Calculated properties

An O atom (bonded to 4 In; 3.12 Å from the defect) at an O vacancy (charge 0; the missing O was bonded to 2 In and 2 Zn; nearest metals In at 1.7 Å, Zn at 1.7 Å, In at 2.4 Å, Zn at 2.7 Å and Zn at 3.1 Å) in amorphous In-Ga-Zn oxide (In:Ga:Zn = 5:1:6) was studied in LAK on r²SCAN geometries (remark: such values missed their lab check; a learned potential made the glass; the sign means little, as η is near 1), where its ¹⁷O quadrupole coupling constant (C_Q) equals 1.53 MHz.